elemental tantalum (Ta) in Im$\bar{3}$m, randomly distributed substitutional W on Ta sites, 25.0 per 100 lattice sites by PBEsol -> root mean square deviation (RMSD) of atomic positions from the lattice sites 0.04 Å, maximum principal strain relative to the perfect crystal at equal volume, in any cell, ±2 percentage points 0.2 %
nickel monoaluminide (NiAl) in Pm$\bar{3}$m, randomly distributed substitutional In on Al sites, 25.0 per 100 lattice sites, or 50% of the Al sites by PBEsol -> root mean square deviation (RMSD) of atomic positions from the lattice sites 0.14 Å, maximum principal strain relative to the perfect crystal at equal volume, in any cell, ±2 percentage points 0.4 %
scandium trialuminide (Al$_{3}$Sc) in Pm$\bar{3}$m, randomly distributed substitutional Ru on Al sites, 2.9 per 100 lattice sites, or 4% of the Al sites by PBEsol -> root mean square deviation (RMSD) of atomic positions from the lattice sites 0.06 Å, maximum principal strain relative to the perfect crystal at equal volume, in any cell, ±2 percentage points 0.2 %
triniobium aluminide (Nb$_{3}$Al) in Pm$\bar{3}$n, chemical (antisite) disorder, long-range order parameter 0.75, where 1 is ordered and 0 random by PBEsol -> root mean square deviation (RMSD) of atomic positions from the lattice sites 0.05 Å, maximum principal strain relative to the perfect crystal at equal volume, in any cell, ±2 percentage points 0.3 %
aluminium (Al) in Fm$\bar{3}$m, randomly distributed substitutional Ge on Al sites, 25.0 per 100 lattice sites by PBEsol -> root mean square deviation (RMSD) of atomic positions from the lattice sites 0.08 Å, maximum principal strain relative to the perfect crystal at equal volume, in any cell, ±2 percentage points 2.2 %
copper dialuminide (CuAl$_{2}$) in I4/mcm, randomly distributed substitutional Mo on Al sites, 6.2 per 100 lattice sites, or 9% of the Al sites by PBEsol -> root mean square deviation (RMSD) of atomic positions from the lattice sites 0.16 Å, maximum principal strain relative to the perfect crystal at equal volume, in any cell, ±2 percentage points 1.7 %
dicobalt silicide (Co$_{2}$Si) in Pnma, randomly distributed substitutional Si on Co sites, 12.0 per 100 lattice sites, or 18% of the Co sites, begun with parallel moments by PBEsol (remark: a cell changed shape, which a film might not allow) -> root mean square deviation (RMSD) of atomic positions from the lattice sites 0.29 Å, maximum principal strain relative to the perfect crystal at equal volume, in any cell, ±2 percentage points 3.0 %
elemental rhodium (Rh) in Fm$\bar{3}$m, randomly distributed substitutional I on Rh sites, 2.9 per 100 lattice sites by PBEsol -> root mean square deviation (RMSD) of atomic positions from the lattice sites 0.05 Å, maximum principal strain relative to the perfect crystal at equal volume, in any cell, ±2 percentage points 0.1 %
dizirconium silicide (Zr$_{2}$Si) in I4/mcm, randomly located zirconium vacancy defects (V_Zr), 6.2 per 100 lattice sites, or 9% of the Zr sites, begun with parallel moments by PBEsol (remark: from only one cell; not fully relaxed; relaxed without spin) -> root mean square deviation (RMSD) of atomic positions from the lattice sites 0.17 Å, maximum principal strain relative to the perfect crystal at equal volume, in any cell, ±2 percentage points 0.9 %
nickel monosilicide (NiSi) in Pnma, randomly distributed substitutional V on Ni sites, 12.0 per 100 lattice sites, or 24% of the Ni sites, begun with parallel moments by PBEsol (remark: a cell changed shape, which a film might not allow) -> root mean square deviation (RMSD) of atomic positions from the lattice sites 0.15 Å, maximum principal strain relative to the perfect crystal at equal volume, in any cell, ±2 percentage points 10.0 %